1. zirconium mononitride in Fm-3m, No. 225, uniaxial strain ⊥ (111), zero transverse strain: r2SCAN distance between the Zr-N neighbours that the load stretches most (at 15% tensile strain) 2.413 Å